Computed values

compound  case  theory  remark  stable charge with the Fermi level at the VBM of amorphous La2O3 [e]  stable charge with the Fermi level at the CBM of amorphous La2O3 [e]
missing O atom near the interface of amorphous La2O3 with amorphous HfO2  distance to interface 1 = 0.5 Å, in a-HfO2, nearest neighbors 2 × Hf, 2 × La  HSE06 hybrid DFT  one site in one model; shallow levels aren't counted; a lower structure may be missing  2  -2